We ran r2SCAN on HSE06 geometries on interstitial Au in monoclinic HfO2 in P21/c (charge 0, spin 1/2, about C1 symmetry, nucleus: O with 3 Hf at 2.12 to 2.23 Å and 1 Au at 2.26 Å, 2.26 Å from the atom with the most spin) (remark: this charge is never the stable one; in a test radical the isotropic part was over 25% off the all-electron value) and found that its ¹⁷O isotropic hyperfine coupling constant is -58.2 MHz and its anisotropic ¹⁷O hyperfine coupling constant b (A∥ = a + 2b) is -31.8 MHz.
When C on O's site in α-quartz SiO2 in P3221 (charge 0, spin 1, about C1 symmetry, nucleus: O with 2 Si at 1.61 Å, 3.3 Å from the atom with the most spin) is calculated with DD-PBE0 on HSE06 geometries, the ¹⁷O isotropic hyperfine coupling constant is -2.67 MHz, the anisotropic ¹⁷O hyperfine coupling constant b (A∥ = a + 2b) is -0.75 MHz, the ¹⁷O CQ is -5.54 MHz and the spin density integrated over the atom's Voronoi cell is 0.012 electrons.